Calculated properties

Compound	Symmetry	Functional	Remark	Result
Ca<sub>2</sub>Ir<sub>2</sub>Ge<sub>2</sub>B	C2/m	DFT-r2SCAN	metallic, and in good metals electrons carry most of the heat	Pugh ratio (K/G) 1.81; longitudinal sound velocity 4.43 km/s; transverse sound velocity 2.50 km/s; mean sound speed 2.78 km/s; T<sub>D</sub> 312 K; amorphous limit of the lattice thermal conductivity 0.75 W/m-K
ZrVAs	P2<sub>1</sub>/m	DFT-r2SCAN	-	resistivity–mean free path product along the worst axis 90.2 ×10⁻¹⁶ Ω m²
mercury peroxide (HgO<sub>2</sub>)	C2/m	r2SCAN+rVV10	-	m<sub>h</sub>* (∥ b) 0.63 mₑ; hole eff. mass (10° from [101]) 0.89 mₑ; hole eff. mass (2° from [10−1]) 6.0 mₑ
Ru<sub>2</sub>HfAl	P4/mmm	DFT-r2SCAN	-	shear modulus 97.9 GPa; tensile modulus 255 GPa; Poisson's ratio (μ) 0.30; mass per unit volume 11.2 g/cm^3; bulk modulus (K) 212 GPa; universal anisotropy factor A<sub>U</sub> 0.41